a-InGaZnO4 at a low density of 4.75 g/cm³, O atom (bonded to 2 In and 1 Ga; 2.96 Å from the defect) at an O vacancy (charge 0; the missing O was bonded to 1 In, 1 Ga and 1 Zn; nearest metals In at 1.7 Å, Ga at 1.7 Å, Zn at 2.4 Å, Ga at 3.0 Å and Zn at 3.7 Å) | DFT-r2SCAN (remark: not checked against measurements; a learned potential made the glass; with the core hole its sign may differ) | initial-state chemical shift of the O 1s binding energy from its mean in the defect-free film: 0.04 eV | O 1s BE shift (initial state only, same atom, defective minus pristine): -0.05 eV